DFT results

Ba2Ga3Al in Fmmm by DFT (r2SCAN) → elastic constant C11 86.4 GPa, elastic constant C12 16.1 GPa, elastic constant C13 29.5 GPa, elastic constant C22 72.6 GPa, elastic constant C23 16.1 GPa, elastic constant C33 86.4 GPa
MnCoRh6 in P4/mmm by DFT (r2SCAN) → mean atomic volume 13.4 Å^3/atom